First-principles data

cubic BaSi$_{2}$ (space group P4$_{3}$32, No. 212), uniaxial [001] strain of +1.5% by HSE06 -> lowest optical phonon frequency at Γ (imaginary shown as negative) 55.80 cm⁻¹
orthorhombic CuMg$_{3}$Zn$_{2}$ (space group Amm2, No. 38), in the unit cell of AgMg$_{3}$Zn$_{2}$ by HSE06 -> lowest optical phonon frequency at Γ (imaginary shown as negative) 66.29 cm⁻¹
CsCl-type KH (space group Pm-3m), -1.2% biaxial strain in the (001) plane by r²SCAN+D4 -> lowest optical phonon frequency at Γ (imaginary shown as negative) 469.8 cm⁻¹, average ε$_{∞}$ 2.930, long-wavelength index of refraction (isotropic average) 1.712, optical birefringence (extraordinary minus ordinary) 0.004 [lab value: unstrained KH (Fm-3m): refractive index 1.453 (at 589 nm, 298 K)]
MnCuAl (space group P4/nmm) by HSE12 -> lowest optical phonon frequency at Γ (imaginary shown as negative) -169.3 cm⁻¹
monoclinic TaVMoP$_{3}$ (space group Cm, No. 8) by PET-MAD-S 1.6 (machine-learned potential) -> lowest optical phonon frequency at Γ (imaginary shown as negative) 141.6 cm⁻¹
rhombohedral Na$_{2}$CaGeCl$_{6}$ (space group R3, No. 146), ε$_{biax}$ = -2.25% in the (0001) plane by r2SCAN -> lowest optical phonon frequency at Γ (imaginary shown as negative) 77.20 cm⁻¹, average ε$_{∞}$ 3.139, long-wavelength index of refraction (isotropic average) 1.772, optical birefringence (extraordinary minus ordinary) 0.021
rhombohedral Nb$_{2}$Fe$_{3}$Sn$_{2}$ (space group R3m, No. 160) by PBEsol -> lowest optical phonon frequency at Γ (imaginary shown as negative) 133.5 cm⁻¹
monoclinic La$_{4}$PAsSb$_{2}$ (space group P2/m, No. 10), uniaxial [001] strain of +1% by r2SCAN -> lowest optical phonon frequency at Γ (imaginary shown as negative) 69.89 cm⁻¹
rhombohedral Lu$_{2}$OSeF$_{2}$ (space group R-3m, No. 166), ε$_{biax}$ = +2% in the (11-20) plane by PBEsol -> lowest optical phonon frequency at Γ (imaginary shown as negative) 47.28 cm⁻¹, average ε$_{∞}$ 5.108, long-wavelength index of refraction (isotropic average) 2.260
trigonal CdZn$_{5}$S$_{4}$Se$_{2}$ (space group P3m1, No. 156) by r2SCAN -> lowest optical phonon frequency at Γ (imaginary shown as negative) 31.41 cm⁻¹, average ε$_{∞}$ 5.765, long-wavelength index of refraction (isotropic average) 2.401
tetragonal LaAg$_{2}$Al$_{2}$ (space group I4/mmm, No. 139), at 3 GPa by HSE06 -> lowest optical phonon frequency at Γ (imaginary shown as negative) 64.11 cm⁻¹
orthorhombic BeHg$_{3}$S$_{2}$Se$_{2}$ (space group Fmm2, No. 42), ε$_{biax}$ = +1% in the (001) plane by SevenNet-0+D3(BJ) (machine-learned potential) -> lowest optical phonon frequency at Γ (imaginary shown as negative) 23.70 cm⁻¹
FeB-type TiSi, [100], [010] shear strain component = +2.25% by PBEsol -> lowest optical phonon frequency at Γ (imaginary shown as negative) 170.7 cm⁻¹
tetragonal In$_{3}$Ga$_{2}$Al$_{2}$N$_{7}$ (space group I-4m2, No. 119) by r2SCAN -> lowest optical phonon frequency at Γ (imaginary shown as negative) 73.27 cm⁻¹
rhombohedral Hg$_{7}$S$_{4}$Te$_{3}$ (space group R3m, No. 160) by PBEsol -> lowest optical phonon frequency at Γ (imaginary shown as negative) 13.38 cm⁻¹
cubic TaAuZn$_{2}$ (space group Fm-3m, No. 225) by PBEsol -> lowest optical phonon frequency at Γ (imaginary shown as negative) 96.83 cm⁻¹